compound; space group; system; theory; remark; result
cubic FeAl; Pm3̄m, #221; [111] tensile deformation with full transverse and shear relaxation; RPBE; "not checked against measurements; in r2SCAN an instability sets in before the peak"; nominal tensile strain at the stress maximum 25 %
amorphous In-Ga-Zn-O (In:Ga:Zn = 1:4:1); -; "O atom (bonded to 2 In and 1 Ga; 2.29 Å from the defect) at interstitial H (charge -1; as a hydroxyl; nearest metals Ga at 2.5 Å, Ga at 2.7 Å, In at 2.7 Å, In at 2.7 Å and Zn at 2.8 Å)"; LAK on r²SCAN geometries; "such values missed their lab check; a learned potential made the glass; metals trap two of the electrons, and in HSE06 such forms are almost never as stable as charge +1; includes a lasting rearrangement of the glass"; nuclear quadrupole coupling constant C_Q of ¹⁷O 5.31 MHz
I-terminated Si(100)-(2×1) (one I per dimer atom); -; etch step (*Si)2(*SiI)SiI + HCl(g) → (*Si)2SiICl + *SiHI (HCl breaking the Si-Si dimer bond), 1.18 nm² supercell; HSE06-D3(BJ)//r²SCAN+rVV10; "r2SCAN+rVV10 missed its lab check on barriers; includes the strain of a crowded layer"; "E_act (adsorbed reactants → TS) 2.64 eV; transition-state energy relative to the separated reactants 2.40 eV; energy barrier for the reverse reaction 1.40 eV"
zinc-blende GaAs; F4̄3m, #216; substitutional tungsten impurity at the gallium site (W_{Ga}), spin magnetic moments of 2 and 1 μB in charge states +1 and 0, respectively; HISS; "the spin is unsure; such values missed their lab check"; "E_rel (q = +1, from the q = 0 geometry) 0.08 eV; HR factor, q = +1, starting at the q = 0 geometry 3.4; effective phonon frequency ħΩ for charge state +1 in the +1/0 configuration coordinate diagram 21 meV; E_rel (q = 0, from the q = +1 geometry) 0.08 eV; HR factor, q = 0, starting at the q = +1 geometry 3.3; effective phonon frequency ħΩ for charge state 0 in the +1/0 configuration coordinate diagram 21 meV"
bare monoclinic ZrO2(-111); -; ordered monolayer of the thiol C12H23F3S (R-SH → RS* + H*, R = 12,12,12-trifluorododecyl, H* on a surface anion), 2.25 molecules per nm², 1 per cell; rev-vdW-DF2; "this kind of calculation missed its lab check; such changes were mostly too negative"; coating-induced work function change Δφ from the vacuum level shift under flat-band conditions -0.34 eV
cubic InP; F4̄3m, #216; (110) cleavage through a layer of interstitial H, 1 H per 2 primitive 2D cells (2.03 nm⁻²), neutral cell, cleavage plane between layers 2.09 Å apart, both faces expose In and P; PBEsol on rescaled r²SCAN geometries; "not checked against measurements; may be of another magnetic state"; "change in the work of rigid separation from the pure host value, per hydrogen atom -0.90 eV; σ_max of the rigid traction–separation curve (estimated at the r²SCAN peak position) 12.7 GPa; relative change in peak traction compared with the pure crystal, estimated at the r2SCAN peak opening -10.9 %"
elementary step CF₃C(O)CC(CF₃)O* → CF₂C(O)CC(CF₃)O* + F* on the Al/Cu-terminated θ-CuAl₂(101) surface; -; -; harmonic transition-state theory on optB88-vdW//rev-vdW-DF2; the same calculation in rev-vdW-DF2 missed its lab check on barriers; "log10 kf(200 °C) in s⁻¹ 10.7; log10 kf(300 °C) in s⁻¹ 11.1; log10 kf(400 °C) in s⁻¹ 11.3; log₁₀(k_−1/s⁻¹), reverse step, per site with θ = 1 for each reacting adsorbate, T = 300 °C -2.4"
corundum (Al₂O₃); -; substitutional chromium impurity at the aluminum site (Cr_{Al}), charge +2, spin 1/2, about C1 symmetry, nucleus: O with 3 Al at 1.88 to 2.02 Å and 1 Cr at 1.96 Å, 1.96 Å from the atom with the most spin; PBEsol on HSE06 geometries; -; "¹⁷O isotropic hyperfine coupling constant -1.18 MHz; ¹⁷O anisotropic HFCC A_aniso (A∥ = A_iso + 2A_aniso) -4.47 MHz; eQV_zz/h at the ¹⁷O nucleus 3.16 MHz; Voronoi spin population of the atom 0.015 electrons"
Rh; Fm-3m; free-standing 2.96 nm thick (110) film, 22 atomic layers, 300 K, current along [001]; PBEsol on rescaled r²SCAN geometries; "not checked against measurements; functionals differ widely on its moments"; "Sharvin conductance per unit width 57.9 G₀/nm; area-specific ballistic conductance G_bal/A 1.53 ×10¹⁵ S/m²; (G_bal/A)/(G_bal/A)_bulk 0.638; CRTA conductivity divided by the bulk value at identical τ 0.416"
rutile SnO₂(110) hydroxylated to 4.7 terminal OH and 4.7 bridging OH per nm²; -; "C atom (in C2H5Zn; bonded to 3 H and C) of the adsorbed product of the step O-H* + ZnEt2 → O-ZnEt* + C2H6, areal coverage of 0.78 per square nanometer"; HSE06 ΔSCF on r²SCAN+rVV10 geometries; "its lab check passed, but had no case like this; the product may have lower forms"; C 1s BE (vs. E_vac of the adsorbate-free surface, one-point calibration to experiment) 289.45 eV
cubic Au; Fm3̄m, #225; S interstitial at the (1/2)⟨110⟩ dislocation of 60° character, b = 1/2⟨110⟩, line direction ⟨110⟩, slip plane (111), defect spacing of 8.7 Å along the line; DFT (PBEsol); -; "distance between S and its closest neighboring atom at the core 2.40 Å; Löwdin atomic charge of S at the dislocation core -0.51 e; separation between the most favourable binding site and the centre of the dislocation core 2.6 Å; percentage excess in Voronoi volume at its preferred site in the pristine core 2.9 %"
the reaction Ti(N(CH3)2)2Cl2* → Ti(N(CH3)2)2Cl* + Cl* on Si-terminated C54-TiSi2(111) precovered with 13.9 H per nm²; -; 1.36 nm² cell; rev-vdW-DF2; "this method missed its lab check on clean surfaces' barriers; the surface itself rearranges; may include a further rebuilding of the surface; any barrier to entering the layer is left out"; ETS relative to the gas-phase reactant 0.30 eV
amorphous TiSi2O6; -; one CO2 molecule; transition-state theory on r²SCAN on r²SCAN+rVV10 geometries; "not checked against measurements; a learned potential made the glass; may hold only below about 10^3 Pa; for the intact gas, which may also react with the glass; uncertain by an order of magnitude or more; a real film may be far more permeable; in some cells counted from a lower form of the glass"; log10 permeability in mol/(m s Pa) at 25 °C (dilute-gas limit, median of 5 cells) -37.3
pair of substitutional N atoms on adjacent top and bottom Se sites in freestanding monolayer 2H-MoSe₂; -; -; HSE06 hybrid DFT; a charge is only barely stable; "favoured charge state q for EF in the middle of the gap 0.00 e; highest stable charge state 0.00 e; q_min (stable charge states) -2 e"
isolated F adatom on a 1T-PtS₂ monolayer; -; -; rev-vdW-DF2; the same calculation in r2SCAN+rVV10 missed its lab check on barriers; lowest hopping diffusion barrier 0.504 eV
α-cristobalite SiO₂(101) with a single-silanol density of 4.9 nm⁻²; -; "reaction O-Si(SiCl3)Cl2* + Me2NNH2 → O-Si(SiCl3)Cl(NHNMe2)* + HCl (co-reactant's ligand exchange; following O-H* + Si2Cl6 → O-Si(SiCl3)Cl2* + HCl; the grafted Si is bonded to one O of the surface; SiCl3 = trichlorosilyl), 1.63 nm² surface cell"; HSE06-D3(BJ)//r²SCAN+rVV10; -; "calculated gap between the highest occupied and lowest unoccupied levels of the unreacted thin slab (surface states included) 6.80 eV; highest occupied level of the slab relative to the vacuum level before the reaction -8.32 eV; slab ε_LUMO referenced to the vacuum level (before reaction) -1.52 eV; calculated energy gap of the reacted thin slab including surface states once any gaseous product has left 5.71 eV; highest occupied level of the slab relative to the vacuum level after the reaction and removal of any gaseous product -6.96 eV; E_LUMO of the reacted slab vs. vacuum (any gas-phase product removed) -1.25 eV"
unsupported ultrathin film of rutile-phase TiO₂ (P42/mnm) consisting of 6 cation planes parallel to (110); -; 2×1 cell, bare faces, 2 lanthanum in place of titanium and 1 oxygen vacancy per 38 Å² cell, dopants in the first cation layer from the surface; r²SCAN+rVV10; not checked against measurements; "mean Δ bond vector, doped vs undoped, in cation layer 1 from the dopant-side face 1.31 Å; mean Δ bond vector, doped vs undoped, in cation layer 2 from the dopant-side face 0.27 Å; mean Δ bond vector, doped vs undoped, in cation layer 3 from the dopant-side face 0.07 Å; mean Δ bond vector, doped vs undoped, in cation layer 4 from the dopant-side face 0.03 Å; mean Δ bond vector, doped vs undoped, in cation layer 5 from the dopant-side face 0.02 Å; mean Δ bond vector, doped vs undoped, in cation layer 6 from the dopant-side face 0.01 Å"
an O vacancy near the interface of amorphous SiO2 on β-Ga2O3(-201); -; 5.1 Å into the amorphous SiO2 from interface 1, total charge 0, reaction: Si-Si + H2 → Si-H + H-Si; r²SCAN + transition-state theory with a kT/h prefactor; "one path at one site in one model; not checked against measurements"; "log10 of the ZPE-corrected reverse rate constant in s⁻¹ at 125 °C -18.0; log10 of the ZPE-corrected reverse rate constant in s⁻¹ at 400 °C -5.1"
Sb-site-doped GaSb (F-43m) with 2.7×10²⁰ Ge atoms per cm³ (1.56% of that sublattice); -; periodic doping, neutral charge state, lattice vectors held at pristine r2SCAN+rVV10 values, SOC off; LAK on r²SCAN geometries; the same calculation in HSE06 missed its lab check; "band-filling shift of the absorption edge for as many holes in the rigid bands of the dopant-free host 0.319 eV; optical hole mass with EF shifted rigidly in the undoped host bands to give the same hole count 0.310 m_0; ħω_p (unscreened, undoped host in the RBA, equal hole density) 1.10 eV"
near-interfacial nitrogen vacancy in the HfO₂/GaN(0001) system; -; 0.9 Å deep in GaN from interface 2, the N-polar (0001̄) face of GaN in contact with HfO₂, coordinated by 3 Ga and 1 Hf; r2SCAN meta-GGA; "one site in one model; the defect moves or rebonds away from this site; includes a wider rearrangement of the stack; the same calculation in HSE06 missed its lab check"; trap energy ET − EV for the +3/-1 transition, with respect to the GaN valence band 2.28 eV
gaseous FeCp2; -; name: bis(cyclopentadienyl)iron; binary-encounter-Bethe (BEB) theory on G0W0 levels//ωB97X-D3(BJ); not checked against measurements; "total ionisation cross section σ_ion for 8 eV electrons 0.267 Å²; total ionisation cross section σ_ion for 10 eV electrons 1.28 Å²; total ionisation cross section σ_ion for 12 eV electrons 2.86 Å²; total ionisation cross section σ_ion for 15 eV electrons 6.01 Å²; total ionisation cross section σ_ion for 20 eV electrons 11.9 Å²; total ionisation cross section σ_ion for 30 eV electrons 20.5 Å²"
amorphous-phase In₂O₃; -; "O atom (bonded to 3 In; 3.97 Å from the defect) at interstitial H (charge +1; as a hydroxyl; nearest metals In at 2.6 Å, In at 2.6 Å, In at 2.6 Å, In at 2.7 Å and In at 2.8 Å)"; HSE06 on r²SCAN geometries; "such values missed their lab check; a learned potential made the glass; the sign means little, as η is near 1"; nuclear quadrupole coupling constant C_Q of ¹⁷O 3.69 MHz
O vacancy decorated with H and F near the interface of amorphous Al₂O₃ on amorphous SiO₂; -; in the amorphous Al₂O₃, 1.2 Å away from interface 1; r2SCAN meta-GGA; "one site in one model; shallow levels aren't counted; includes a wider rearrangement of the stack"; "thermodynamically stable charge state with EF at the valence band maximum of amorphous Al₂O₃ 2 e; stable charge state with the Fermi level at the conduction band minimum of a-Al₂O₃ 0.00 e"
a 5-atom Bi cluster on monolayer MoTe2; -; lowest heaped or upright form; r²SCAN+rVV10; -; "shortest Bi-Bi internuclear distance in the cluster 2.98 Å; closest contact with a surface Te atom 3.59 Å; Σq_Bader over the cluster atoms 0.18 e; net Hirshfeld spin moment of the cluster 0.7 μ_B; cluster/support interaction energy with the isolated cluster kept at its adsorbed geometry (positive for attraction) 1.02 eV"